Computed values

Formula & Symmetry & Case & Theory & Remark & Substitution energy [eV] \\
\hline
AlB2-type ScB₂ & P6/mmm, no. 191 & Ru substitutional on Sc, 1 in 8 & r2SCAN+D3(BJ)-ATM & - & 1.3 \\
SrTiP2O8 & C2/c & As substituting for P, 1 in 8 & GGA-PBEsol & doubtful: two programs disagree under PBEsol & 4.1 \\
Zn₃CdSe₂Te₂ & Pmm2, no. 25 & Cl substitutional on Se (next to 4 Zn), 1 in 8 & optB86b-vdW & doubtful: it includes the strain energy of another functional's geometry & 0.7 \\
Cr3Ta2NbC6 & P3m1 & Cl substituting for C (site 5 of 6), 1 in 24 & r2SCAN meta-GGA & doubtful & 1.9 \\
Ba₂SiS₄ & Ama2, no. 40 & Al substitutional on Si, 1 in 4 & HSE06 hybrid DFT & doubtful: it includes the strain energy of another functional's geometry & 1.3 \\
Sc₂GeTe & R-3m, no. 166 & Sb substitutional on Te, 1 in 7 & mBEEF & doubtful: it includes the strain energy of another functional's geometry & 1.2 \\
BiSnRb & P6₃mc, no. 186 & Ga substitutional on Sn, 1 in 8 & HSE06 hybrid DFT & doubtful: it includes the strain energy of another functional's geometry & 0.5 \\
SnAg₂BeS₄ & I-4, no. 82 & Ge substitutional on Sn, 1 in 4 & GGA-PBEsol & - & 0.1 \\
Ga₃AuSc₄ & P4/mmm, no. 123 & Pt substitutional on Au, 1 in 4 & r2SCAN meta-GGA & - & -1.0 \\
LiCd2GaSe4 & I-4 & Zn substituting for Li, 1 in 4 & r2SCAN+rVV10 & doubtful: it includes the strain energy of another functional's geometry & 2.2 \\
InNaGe₂O₆ pyroxene & - & S substitutional on O (2-fold site), 1 in 24 & HSE06 hybrid DFT & - & 2.9 \\
Cd₄Mg₃S₄Se₃ & P1, no. 1 & Bi substitutional on S (next to 1 Cd and 3 Mg), 1 in 8 & WC & doubtful: it includes the strain energy of another functional's geometry & 4.0 \\